Formula & Functional & Remark & Result \\
\hline
monolayer BiOI on ZrSiSe & r2SCAN+rVV10 with HSE06 band edges & this method failed a lab check: a barrier's change between two contacts, against spectra & electron barrier 0.016 eV \\
rhombohedral BiFeO3(11-20) contacted by cubic Fe(110) & r2SCAN+rVV10 with HSE06 band edges & this method failed a lab check: a barrier's change between two metals on one substrate & electron barrier 0.96 eV; hole barrier 2.42 eV \\
orthorhombic ZnAs(001) contacted by monoclinic TaSb2(20-1) & r2SCAN+rVV10 with HSE06 band edges & this method failed a lab check: a barrier's change between two metals on one substrate & electron barrier 0.70 eV; hole barrier 0.20 eV \\
Cr3Ge on AlGaAs2(001) & r2SCAN with HSE06 band edges & this method failed its lab check & electron barrier 1.07 eV; hole barrier 0.67 eV \\